Calculated properties

Measurements on undoped CuAlTe2 (chalcopyrite, I-42d) find a band gap of 2.06 eV (300 K). When Au on the Al site in CuAlTe₂ (copper aluminum ditelluride) (No. 122) (sublattice concentration 1/10) is calculated with HSE06, the theoretical largest energy gap near the Fermi level is 1.745 eV.